With r²SCAN, we obtain for Si substituting for P (site 2 of 2) in CsP2H3O6 in P-1 (1 in 4) a total magnetic moment per cell of 1 μ_B and a largest local magnetic moment (spin contribution) of 0.116 μ_B.

With r2SCAN+rVV10, we obtain for Re replacing Sn in CZTS in I$\bar{4}$2m (substituted fraction x = 1/5) a total magnetic moment per cell of 1 μ_B and a largest local magnetic moment (spin contribution) of 0.492 μ_B.

With GGA-PBEsol, we obtain for the neutral antimony vacancy (V_Sb) (3-fold site) in Mg2Sr2Sb3 in P-1, no. 2 (28 atoms per supercell) (remark: doubtful: the moment doesn't fit the electron count, so bands are partly filled on this k-mesh) a total magnetic moment per cell of 0.789 μ_B and a largest local magnetic moment (spin contribution) of 0.108 μ_B.

Calculations on the neutral mercury vacancy (V_Hg) (site 1 of 2) in HgCd2SeTe2 in P3m1, no. 156 (36 atoms per supercell) with r2SCAN0 (remark: doubtful) yield a total magnetic moment per cell of 0.000 μ_B.

With SCAN+rVV10, we obtain for selenium-site tin (Sn_Se) in ZnSe (substituted fraction x = 1/16) a total magnetic moment per cell of 2 μ_B and a largest local magnetic moment (spin contribution) of 0.475 μ_B.

Calculations on a neutral arsenic interstitial (As_i) in GaIn3As3Sb in P1, no. 1 (32 atoms per supercell) with GGA-PBEsol yield a total magnetic moment per cell of 1 μ_B and a largest local magnetic moment (spin contribution) of 0.179 μ_B.

With N12, we obtain for a neutral Ag interstitial in CsAg3F6 in P1 (30-atom cell) (remark: doubtful) a total magnetic moment per cell of 0.002 μ_B and a largest local magnetic moment (spin contribution) of 0.001 μ_B.

Calculations on vanadium-site tungsten (W_V) in V2CaO5 in Pmmn, no. 59 (substituted fraction x = 1/8) with GGA-PBEsol (remark: doubtful) yield a total magnetic moment per cell of 0.079 μ_B and a largest local magnetic moment (spin contribution) of 0.832 μ_B.